First-principles data

* Co2 Nb2 Rh1 in P4/mbm, #127: SevenNet-0 (machine-learned potential) elastic constant C44 41.32 GPa, Poisson's ratio (Hill average) 0.430, longitudinal speed of sound in a polycrystal 5.215 km/s, transverse speed of sound in a polycrystal 1.825 km/s, elastic Debye temperature 253.8 K
* FePtCu2 in P4mm: EAM (force field) elastic constant C44 84.74 GPa, Poisson's ratio (Hill average) 0.354, longitudinal speed of sound in a polycrystal 3.817 km/s, transverse speed of sound in a polycrystal 1.817 km/s, elastic Debye temperature 264.2 K
* LaLuO2Te in I4mm: PBEsol elastic constant C44 12.30 GPa, Poisson's ratio (Hill average) 0.331
* Ni13 Ti3 in P-6m2, #187: PET-OMat-S (machine-learned potential) elastic constant C44 70.89 GPa, Poisson's ratio (Hill average) 0.314
* chalcopyrite silver aluminum disulfide in I-42d, #122: MACE-MPA-0 (machine-learned potential) elastic constant C44 25.40 GPa, Poisson's ratio (Hill average) 0.360, longitudinal speed of sound in a polycrystal 4.686 km/s, transverse speed of sound in a polycrystal 2.189 km/s, elastic Debye temperature 262.8 K
* Cd6 Sr1 Zn4 in P-6m2, #187: PET-OMat-S (machine-learned potential) elastic constant C44 14.71 GPa, Poisson's ratio (Hill average) 0.352, longitudinal speed of sound in a polycrystal 3.080 km/s, transverse speed of sound in a polycrystal 1.472 km/s, elastic Debye temperature 175.8 K
* Pd1 Ti4 Zn1 in P4/mmm, #123: PET-OMat-S (machine-learned potential) elastic constant C44 88.84 GPa, Poisson's ratio (Hill average) 0.350, longitudinal speed of sound in a polycrystal 5.223 km/s, transverse speed of sound in a polycrystal 2.509 km/s, elastic Debye temperature 331.4 K
* Cu4Al3 in R3: EAM (force field) elastic constant C44 21.25 GPa, highest zone-centre vibration of the computed cell 291.3 cm⁻¹, Poisson's ratio (Hill average) 0.377, longitudinal speed of sound in a polycrystal 4.785 km/s, transverse speed of sound in a polycrystal 2.126 km/s, elastic Debye temperature 294.8 K
* Mo7 N8 Ti1 in P-6m2, #187: PET-OMat-S (machine-learned potential) elastic constant C44 212.5 GPa, Poisson's ratio (Hill average) 0.250
* Co3 Ni2 Pd1 in P-6m2, #187: PET-OMat-S (machine-learned potential) elastic constant C44 68.54 GPa, Poisson's ratio (Hill average) 0.299, longitudinal speed of sound in a polycrystal 5.529 km/s, transverse speed of sound in a polycrystal 2.959 km/s, elastic Debye temperature 433.2 K
* Ga3 Ni2 Ru1 in P4/mmm, #123: MACE-MPA-0 (machine-learned potential) elastic constant C44 70.64 GPa, Poisson's ratio (Hill average) 0.343, longitudinal speed of sound in a polycrystal 5.152 km/s, transverse speed of sound in a polycrystal 2.520 km/s, elastic Debye temperature 358.8 K
* HgZn3SeTe3 in R3m: PET-OMat-S (machine-learned potential) elastic constant C44 16.26 GPa, Poisson's ratio (Hill average) 0.307
* Al4 Cu1 Mo1 in P4/mmm, #123: PET-OMAD-S (machine-learned potential) elastic constant C44 61.65 GPa, Poisson's ratio (Hill average) 0.396
* Au2 Ba4 O1 in I4/mmm, #139: MACE-MPA-0 (machine-learned potential) elastic constant C44 11.02 GPa, Poisson's ratio (Hill average) 0.301, longitudinal speed of sound in a polycrystal 2.710 km/s, transverse speed of sound in a polycrystal 1.446 km/s, elastic Debye temperature 147.2 K
* Na3Sr3P2Sb in P-62m: MACE-MPA-0+D3(BJ) (machine-learned potential) elastic constant C44 26.09 GPa, Poisson's ratio (Hill average) 0.234, longitudinal speed of sound in a polycrystal 4.558 km/s, transverse speed of sound in a polycrystal 2.686 km/s, elastic Debye temperature 297.6 K
* Ge2 Hf1 Rh3 in P6_3/mmc, #194: PET-MAD-S 1.6 (machine-learned potential) elastic constant C44 72.62 GPa, Poisson's ratio (Hill average) 0.333, longitudinal speed of sound in a polycrystal 4.858 km/s, transverse speed of sound in a polycrystal 2.429 km/s, elastic Debye temperature 327.8 K